First-principles data

| crystal | symmetry | method | remark | alloy formation enthalpy from the Cm parent compounds In2AlBP4 and Sc2AlBP4 [meV atom⁻¹] |
|---|---|---|---|---|
| ScInAlBP4 | No. 8 | PET-OMat-S (machine-learned potential) | doubtful: the cell and its end members may not have kept one structure | 5.886 |